DFT results

With r²SCAN+rVV10, for the best-conducting or the mean polarisation, we obtain for Ti2ZnN in Cmcm (remark: above a zero of ε1 at 1.32 eV that is too damped to count) a lowest plasmon energy ħω_p (highest-conductivity or averaged polarization) of 15.36 eV. Calculations on Ti3MoNi in Cmcm with r²SCAN, for the best-conducting or the mean polarisation (remark: above a zero of ε1 at 0.96 eV that is too damped to count) yield a lowest plasmon energy ħω_p (highest-conductivity or averaged polarization) of 10.38 eV. With r²SCAN, for the best-conducting or the mean polarisation, we obtain for Heusler Co2MnSn (remark: above a zero of ε1 at 1.30 eV that is too damped to count) a lowest plasmon energy ħω_p (highest-conductivity or averaged polarization) of 14.87 eV. Calculations on Ta3Se in P4/nmm with r²SCAN, for the best-conducting or the mean polarisation (remark: above a zero of ε1 at 2.19 eV that is too damped to count) yield a lowest plasmon energy ħω_p (highest-conductivity or averaged polarization) of 22.02 eV. Calculations on La3BiTe2 in P-3m1 with r²SCAN, for the best-conducting or the mean polarisation (remark: above a zero of ε1 at 1.28 eV that is too damped to count) yield a lowest plasmon energy ħω_p (highest-conductivity or averaged polarization) of 10.32 eV. With r²SCAN, for the best-conducting or the mean polarisation, we obtain for DyFe4Si2 in Pnnm (remark: above a zero of ε1 at 3.10 eV that is too damped to count) a lowest plasmon energy ħω_p (highest-conductivity or averaged polarization) of 17.82 eV. With r²SCAN, for the best-conducting or the mean polarisation, we obtain for face-centered cubic palladium a lowest plasmon energy ħω_p (highest-conductivity or averaged polarization) of 7.72 eV. With r²SCAN, for the best-conducting or the mean polarisation, we obtain for La4Pb2O in I4/mmm (remark: above a zero of ε1 at 0.47 eV that is too damped to count) a lowest plasmon energy ħω_p (highest-conductivity or averaged polarization) of 8.32 eV. Calculations on Zr4TaN4 in I4/m with r²SCAN+rVV10, for the best-conducting or the mean polarisation (remark: above a zero of ε1 at 0.48 eV that is too damped to count) yield a lowest plasmon energy ħω_p (highest-conductivity or averaged polarization) of 15.53 eV. With r²SCAN, for the best-conducting or the mean polarisation, we obtain for In3Se4 in R-3m (remark: above a zero of ε1 at 1.21 eV that is too damped to count) a lowest plasmon energy ħω_p (highest-conductivity or averaged polarization) of 15.42 eV. With r²SCAN, for the best-conducting or the mean polarisation, we obtain for lanthanum tritelluride (LaTe3) in Cmcm (remark: above a zero of ε1 at 2.58 eV that is too damped to count) a lowest plasmon energy ħω_p (highest-conductivity or averaged polarization) of 15.67 eV. With r²SCAN, for the best-conducting or the mean polarisation, we obtain for scandium digermanide (ScGe2) in Cmmm (remark: above a zero of ε1 at 1.10 eV that is too damped to count) a lowest plasmon energy ħω_p (highest-conductivity or averaged polarization) of 16.55 eV. With r²SCAN+rVV10, for the best-conducting or the mean polarisation, we obtain for Zr2CuSb3 in P-4m2 (remark: above a zero of ε1 at 1.25 eV that is too damped to count) a lowest plasmon energy ħω_p (highest-conductivity or averaged polarization) of 16.94 eV. Calculations on Fe8Al3 in R-3m with r²SCAN, for the best-conducting or the mean polarisation (remark: above a zero of ε1 at 5.40 eV that is too damped to count) yield a lowest plasmon energy ħω_p (highest-conductivity or averaged polarization) of 17.15 eV. Calculations on Pt6Si5 in P21/m with r²SCAN, for the best-conducting or the mean polarisation (remark: above a zero of ε1 at 0.81 eV that is too damped to count) yield a lowest plasmon energy ħω_p (highest-conductivity or averaged polarization) of 20.83 eV. Calculations on Ni3Pt2B2 in C2/c with r²SCAN, for the best-conducting or the mean polarisation (remark: above a zero of ε1 at 2.40 eV that is too damped to count) yield a lowest plasmon energy ħω_p (highest-conductivity or averaged polarization) of 19.07 eV. Calculations on Mg2ZrN2 in P-3m1 with r²SCAN, for the best-conducting or the mean polarisation (remark: above a zero of ε1 at 2.47 eV that is too damped to count) yield a lowest plasmon energy ħω_p (highest-conductivity or averaged polarization) of 12.37 eV. Calculations on LiSr3Sn in Cmcm with r²SCAN+rVV10, for the best-conducting or the mean polarisation (remark: above a zero of ε1 at 1.00 eV that is too damped to count) yield a lowest plasmon energy ħω_p (highest-conductivity or averaged polarization) of 9.28 eV. Calculations on AlB2-type niobium diboride with r²SCAN, for the best-conducting or the mean polarisation (remark: above a zero of ε1 at 3.42 eV that is too damped to count) yield a lowest plasmon energy ħω_p (highest-conductivity or averaged polarization) of 23.51 eV. Calculations on Sc2TaCo3 in Cmmm with r²SCAN, for the best-conducting or the mean polarisation (remark: above a zero of ε1 at 1.10 eV that is too damped to count) yield a lowest plasmon energy ħω_p (highest-conductivity or averaged polarization) of 15.23 eV. Calculations on V-phase Ti4Ni4Si7 with r²SCAN, for the best-conducting or the mean polarisation (remark: above a zero of ε1 at 1.12 eV that is too damped to count) yield a lowest plasmon energy ħω_p (highest-conductivity or averaged polarization) of 20.58 eV. With r²SCAN, for the best-conducting or the mean polarisation, we obtain for Hf2ZnN in P63/mmc (remark: above a zero of ε1 at 0.91 eV that is too damped to count) a lowest plasmon energy ħω_p (highest-conductivity or averaged polarization) of 15.54 eV. Calculations on La8Ge5Te in I-4 with r²SCAN, for the best-conducting or the mean polarisation (remark: above a zero of ε1 at 0.58 eV that is too damped to count) yield a lowest plasmon energy ħω_p (highest-conductivity or averaged polarization) of 13.35 eV. With r²SCAN, for the best-conducting or the mean polarisation, we obtain for Ti8Al4CN3 in P-3m1 (remark: above a zero of ε1 at 0.94 eV that is too damped to count) a lowest plasmon energy ħω_p (highest-conductivity or averaged polarization) of 16.10 eV.